Relaxed structures from a DFT study of Mg on Ga's site next to Mg on Ga's site in GaN (P63mc)

They can include metastable forms, forms that only their symmetry keeps from distorting, and reference structures, such as a clean host or a free molecule. Many lattices were held, and may come from another functional. Learned potentials proposed many of the starting structures, and made any amorphous part.

A supercell with the defect (76 Ga, 2 Mg and 78 N atoms, charge -1, net moment 1 μB), relaxed in HSE06:
156
Lattice="11.1438 -2.7574 5.1846 -1.592 -8.2721 10.3692 6.3679 -5.5148 -10.3692" pbc="T T T"
N 7.963 -6.429 -8.411
Ga 6.373 -7.348 -7.776
N 6.368 -7.352 -5.828
N 9.556 -7.355 -5.829
N 12.735 -7.352 -5.822
N 4.768 -4.595 -5.832
Ga 6.37 -9.186 -5.181
Ga 4.78 -6.43 -5.187
Ga 7.962 -6.444 -5.166
Ga 11.143 -6.434 -5.186
N 6.355 -9.206 -3.229
N 9.562 -9.21 -3.231
N 12.739 -9.192 -3.237
N 15.924 -9.19 -3.231
N 7.959 -6.516 -3.238
N 4.77 -6.442 -3.241
N 11.145 -6.434 -3.23
N 3.141 -3.669 -3.245
N 6.261 -3.615 -3.245
Mg 7.924 -4.575 -2.671
Ga 4.77 -10.114 -2.592
Ga 7.957 -10.104 -2.595
Ga 11.151 -10.116 -2.596
Ga 14.33 -10.108 -2.596
Ga 6.369 -7.358 -2.598
Ga 9.545 -7.362 -2.602
Ga 12.733 -7.354 -2.598
Ga 15.919 -7.353 -2.592
Ga 4.741 -4.589 -2.598
N 4.683 -4.648 -0.679
N 6.365 -12.867 -0.638
N 4.771 -10.118 -0.637
N 7.955 -10.105 -0.637
N 11.152 -10.114 -0.64
N 14.331 -10.104 -0.642
N 3.169 -7.375 -0.64
N 6.362 -7.359 -0.635
N 9.568 -7.377 -0.639
N 12.734 -7.356 -0.644
N 11.174 -4.599 -0.638
N 3.183 -1.836 -0.64
N 8.074 -4.661 -0.538
Mg 6.307 -3.641 -0.058
Ga 4.775 -11.953 0.005
Ga 11.147 -11.953 -0.005
Ga 7.951 -11.942 0.005
Ga 14.333 -11.939 0.001
Ga 6.359 -9.193 -0.002
Ga 9.56 -9.209 -0.001
Ga 12.739 -9.191 -0.001
Ga 7.973 -6.5 0.024
Ga 4.758 -6.429 -0.014
Ga 11.147 -6.438 -0.001
Ga 14.323 -6.433 -0.003
Ga 3.174 -3.691 -0.014
Ga 1.599 -0.919 0.003
N 9.554 -14.707 1.949
N 4.773 -6.44 1.949
N 3.185 -3.678 1.949
N 4.778 -11.951 1.958
N 7.955 -11.95 1.96
N 11.142 -11.952 1.952
N 14.325 -11.95 1.955
N 3.189 -9.193 1.951
N 6.369 -9.195 1.952
N 9.554 -9.198 1.954
N 12.731 -9.194 1.953
N 7.959 -6.45 1.971
N 1.593 -6.431 1.952
N 11.13 -6.434 1.954
N 6.385 -3.688 1.996
N 9.564 -3.675 1.975
Ga 6.367 -12.867 2.615
Ga 9.551 -12.874 2.591
Ga 12.734 -12.872 2.589
Ga 4.778 -10.111 2.592
Ga 7.96 -10.112 2.594
Ga 11.144 -10.117 2.593
Ga 14.329 -10.11 2.593
Ga 3.185 -7.351 2.587
Ga 6.357 -7.357 2.594
Ga 9.552 -7.362 2.601
Ga 12.722 -7.354 2.594
Ga 1.597 -4.592 2.59
Ga 4.791 -4.594 2.58
Ga 7.956 -4.597 2.594
Ga 11.152 -4.599 2.601
Ga 6.373 -1.854 2.58
Ga 3.19 -1.841 2.586
N 9.554 -12.87 4.542
N 12.732 -12.875 4.544
N 1.601 -10.11 4.541
N 4.777 -10.099 4.537
N 7.962 -10.106 4.541
N 11.14 -10.115 4.547
N 6.365 -7.351 4.546
N 12.706 -7.356 4.546
N 3.181 -7.347 4.54
N 1.592 -4.591 4.545
N 4.774 -4.6 4.546
N 14.327 -15.626 4.55
N 6.363 -12.863 4.572
N 9.547 -7.355 4.551
N 7.97 -4.602 4.556
N 11.148 -4.595 4.552
Ga 12.731 -14.71 5.183
Ga 11.143 -11.953 5.185
Ga 14.321 -11.957 5.183
Ga 4.753 -11.933 5.207
Ga 7.969 -11.942 5.204
Ga 3.186 -9.184 5.183
Ga 6.37 -9.192 5.185
Ga 9.551 -9.193 5.191
Ga 12.734 -9.193 5.18
Ga 1.593 -6.428 5.183
Ga 4.774 -6.433 5.184
Ga 7.957 -6.436 5.187
Ga 11.135 -6.434 5.19
Ga 3.188 -3.677 5.184
Ga 6.369 -3.679 5.171
Ga 9.554 -3.678 5.186
N 12.736 -14.708 7.137
N 8.031 -11.906 7.132
N 11.165 -11.948 7.137
N 3.16 -9.159 7.125
N 6.377 -9.185 7.129
N 9.565 -9.173 7.142
N 1.584 -6.425 7.136
N 4.779 -6.438 7.139
N 7.962 -6.431 7.14
N 11.147 -6.427 7.141
Ga 9.558 -12.857 7.768
Ga 12.744 -12.869 7.774
Ga 1.594 -10.109 7.773
Ga 4.756 -10.083 7.772
Ga 7.97 -10.109 7.774
Ga 11.146 -10.109 7.774
Ga -0.001 -7.35 7.777
Ga 6.371 -7.357 7.779
Ga 3.176 -7.34 7.779
Ga 9.556 -7.344 7.78
N 7.968 -10.104 9.737
N 11.147 -10.107 9.73
N 4.777 -10.003 9.691
N 3.17 -7.326 9.732
N 6.383 -7.333 9.731
N 9.556 -7.346 9.733
Ga 8.025 -11.929 10.397
Ga 11.163 -11.945 10.37
Ga 3.192 -9.176 10.355
Ga 6.359 -9.181 10.357
Ga 9.555 -9.183 10.369
N 11.141 -11.944 12.324
N 6.371 -9.19 12.321
N 9.549 -9.193 12.324
Ga 7.957 -10.105 12.965
